Calculated properties

1. PtNiAl in P3m1: PET-OMat-S (machine-learned potential) energy of formation -0.45 eV/atom